First-principles data

Crystal	System	Functional	Remark	Result
OH-terminated amorphous HfO2 (6.7 OH nm⁻²)	reaction Hf(NMe2)4 → HfC8H24N4(H)* (in which the surface's O-H bond parts, with what it took from the surface in brackets; Hf(NMe2)4 = tetrakis(dimethylamido)hafnium) at a full inhibitor layer of dichlorodimethylsilane (bound by SiMe2Cl2 + H* → SiC2H6Cl* + HCl; 3.3 per nm²), A = 1.19 nm², P = 10 Pa	transition-state theory on HSE06-D3(BJ)//r²SCAN+rVV10	not checked against measurements; one patch of a glass that a learned potential made; the product can fall back, so it assumes a further step that takes 1 s; with estimated vibrations	log10(r_net / s⁻¹) per site at 150 °C, competing reactions neglected -17.5; log10(r_net / s⁻¹) per site at 250 °C, competing reactions neglected -18.1; log10(r_net / s⁻¹) per site at 350 °C, competing reactions neglected -18.5
θ-TaN(0001) bearing a full NH overlayer in the N sites of the following layer	reaction N-H* + MoCl5 → N-MoCl4* + HCl, 0.89 nm² supercell	RPBE//r²SCAN+rVV10	not checked against measurements; its electronic state is in doubt	net reaction energy with reactants and products at infinite separation -0.59 eV
a-Ta2O5 surface (4.7 OH·nm⁻²) in the final state of MoCl5 → MoCl4* + Cl* (whose relaxed geometry includes transfer of one O from the surface to Mo)	H2 adsorbed, 1.27 nm² supercell	r²SCAN+rVV10	one patch of a glass that a learned potential made; the precursor's own reaction is doubtful; the slab has a lower form	μ_cell(after adsorption) − μ_cell(before adsorption), positive for the positive end outward 0.03 e Å
Cu2O(100) with 5.6 bridging OH per nm² (a model of copper's native oxide), carrying the product of O-H* + MoO2Br2 → O-MoO2Br* + HBr	H2 adsorbed, 1.43 nm² supercell	r²SCAN+rVV10	not checked against measurements	adsorption energy for molecular (undissociated) adsorption, negative if favourable -0.10 eV
amorphous MoO3 with 4.1 OH per nm² (a model of molybdenum's native oxide), carrying the product of Mo(MeCp)(CO)2(NO) → Mo(MeCp)(CO)(NO)* + CO	reaction Mo(MeCp)(CO)(NO)* + H2 → MoH(MeCp)(CO)(NO)* + H* (with that H on an atom that held the fragment, with further changes of bonds), A = 1.46 nm², P = 10 Pa	transition-state theory on optB88-vdW//r²SCAN+rVV10	not checked against measurements; a spin crossing wasn't calculated; one patch of a glass that a learned potential made; other bonds change too; the precursor's own reaction is doubtful; the product can fall back, so it assumes a further step that takes 1 s	log10(r_net / s⁻¹) per site at 150 °C, competing reactions neglected -10.7; log10(r_net / s⁻¹) per site at 250 °C, competing reactions neglected -10.7; log10(r_net / s⁻¹) per site at 350 °C, competing reactions neglected -10.8; log10(r_net / s⁻¹) per site at 450 °C, competing reactions neglected -10.8
clean Ru(0001)	(cyclopentadienyl)tris(dimethylamido)hafnium adsorbed on a full inhibitor layer of benzenethiol (bound by PhSH → C6H5S* + ½ H2; 1.9 per nm²), less one molecule per cell,, 1.57 nm² supercell	transition-state theory on optB88-vdW//r²SCAN+rVV10	not checked against measurements; the inhibitors move aside, over an unknown barrier; with estimated vibrations	k_B T² d ln k_des/dT for molecular desorption at 250 °C 1.64 eV; common logarithm of k_des in s⁻¹ for the molecularly adsorbed species leaving intact at 150 °C 4.2; common logarithm of k_des in s⁻¹ for the molecularly adsorbed species leaving intact at 250 °C 8.0; common logarithm of k_des in s⁻¹ for the molecularly adsorbed species leaving intact at 350 °C 10.5
OH-covered wurtzite CoO(0001) (5.7 bridging OH/nm²) as a model for the native oxide on Co	reaction HfCl4 → HfCl3* + Cl* at a full inhibitor layer of (dimethylamino)trimethylsilane (bound by SiMe3(NMe2) + H* → SiC3H9* + C2H7N; 2.8 per nm²), less one molecule per cell,, A = 1.40 nm², P = 10 Pa	transition-state theory on HSE06-D3(BJ)//r²SCAN+rVV10	not checked against measurements; with estimated vibrations	Arrhenius activation energy at 250 °C, relative to the adsorbed state 0.24 eV; common logarithm of the forward reaction rate coefficient (per second, from the adsorbed state) at 250 °C 10.8; base-10 logarithm of the reverse rate coefficient in s⁻¹ at 250 °C 8.7; log10(r_fwd / s⁻¹) per site at 250 °C, reverse reaction neglected 4.1
methylated amorphous SiO2 (a model of SiOCH), with 2.8 Si-CH3 and 1.4 OH per nm², carrying the product of O-H* + Ru(EtCp)(NC4H4) → O-Ru(EtCp)* + pyrrole	reaction Ru(EtCp)* + H2 → RuH* + EtCpH, 1.45 nm² cell	rev-vdW-DF2//r²SCAN+rVV10	not checked against measurements; from a constrained structure, not a true saddle; one patch of a glass that a learned potential made; the reference surface relaxed to a lower form; the slab may have a lower form	apparent barrier (transition state vs. separated reactants) 0.57 eV